| Crystal | Symmetry | System | Functional | Calculated gap between filled and empty levels [eV] |
|---|---|---|---|---|
| orthorhombic Zr$_{2}$CaTeO$_{8}$ | Cmmm | P$_{O}$ (next to 1 Ca, 1 O and 2 Zr), x_P = 6.25% | DFT-PBEsol | 0.228 |
| monoclinic Ga$_{2}$In$_{2}$P$_{3}$Sb | Pm | As$_{Sb}$, 1 in every 4 substituted | DFT-HSE06 | 0.110 |